Simulation summary

YSc$_3$Pd$_8$Sn$_4$ [R-3m, No. 166] was studied in r2SCAN, where its states at the Fermi level equals 0.42 per eV per atom.
Within r2SCAN, Sc$_3$AuSi$_3$ [C2/m, No. 12] is found to have a states at the Fermi level of 0.45 per eV per atom.
Y2Ir5InSi2 [P4/mbm] was studied in r2SCAN, where its states at the Fermi level equals 0.29 per eV per atom.
Within r2SCAN, Ca$_2$Rh$_3$Ir [P6$_3$/mmc, No. 194] is found to have a states at the Fermi level of 0.62 per eV per atom.